Computed values

langasite-type La₃Zn₃SbSi₂O₁₄ | DFT-r2SCAN (remark: has imaginary modes) | minimum phonon frequency (negative if imaginary) -47 cm-1 | maximum phonon wavenumber 987 cm-1 | maximum ω_LO(Γ) 985 cm-1
trigonal Ba₃Bi₂ZnO₉ [P3̄m1] | DFT-r2SCAN (remark: has imaginary modes) | minimum phonon frequency (negative if imaginary) -79 cm-1
monoclinic MnTiS₄ [P2/m] | r²SCAN+rVV10 (remark: has imaginary modes) | minimum phonon frequency (negative if imaginary) -76 cm-1
monoclinic Ca₂ScCrO₆ [P2₁/c] | r²SCAN+U (remark: has imaginary modes) | minimum phonon frequency (negative if imaginary) -101 cm-1
Nd4FeOS6 [P63mc] | DFT-r2SCAN (remark: has imaginary modes) | minimum phonon frequency (negative if imaginary) -21 cm-1 | maximum phonon wavenumber 443 cm-1 | maximum ω_LO(Γ) 443 cm-1
rhombohedral RbSc(SeO₃)(SeO₄) [R3̄m] | DFT-r2SCAN (remark: has imaginary modes) | minimum phonon frequency (negative if imaginary) -49 cm-1 | maximum phonon wavenumber 981 cm-1 | maximum ω_LO(Γ) 981 cm-1
tetragonal Sr₄CuZnW₂O₁₂ [P4/m] | DFT-r2SCAN (remark: has imaginary modes) | minimum phonon frequency (negative if imaginary) -212 cm-1 | maximum phonon wavenumber 846 cm-1
monoclinic Pb₂P₃O₁₀ [Cm] | DFT-r2SCAN (remark: has imaginary modes) | minimum phonon frequency (negative if imaginary) -57 cm-1